First-principles data

[PBEsol] CdBa2As2 (100) (Cmc21), slab thickness = 4.6 Å: electron affinity = 1.56 eV
[r²SCAN] AuPt (11-20) (P-6m2), slab thickness = 5.6 Å: computed band gap = 0.00 eV [expt.: bulk Au0.5Pt0.5 (alloy): band gap 0 eV (metallic, no gap)]